Simulation summary

Formula	System	Theory	Remark	Nuclear quadrupole coupling constant C_Q of ⁶⁷Zn [MHz]	Asymmetry ηQ of the quadrupole coupling tensor
non-crystalline Ga-Zn oxide of metal composition Ga:Zn = 1:2	Zn atom (bonded to 4 O; 3.02 Å from the defect) at an O vacancy holding two H (charge 0; as two H on metals; the missing O was bonded to 2 Ga and 1 Zn; nearest metals Ga at 1.8 Å, Zn at 2.0 Å, Zn at 2.5 Å, Zn at 2.6 Å and Zn at 3.5 Å)	r2SCAN	such values missed their lab check; a learned potential made the glass; includes a lasting rearrangement of the glass	12.9	0.83